* AlGaInP₃ [P3m1, No. 156]: PBEsol elastic stiffness coefficient c13 42.17 GPa, elastic stiffness coefficient c33 156.6 GPa, elastic stiffness coefficient c44 36.82 GPa, polycrystalline Poisson's ratio ν (Hill average) 0.272, Vickers hardness HV from an empirical formula 6.339 GPa, polycrystalline P-wave velocity 5.909 km/s